{"compound": "wurtzite-derived orthorhombic SnZnN2", "space_group": "Pna2_1", "method": "r²SCAN+rVV10", "volume [Å3/atom]": 13.3}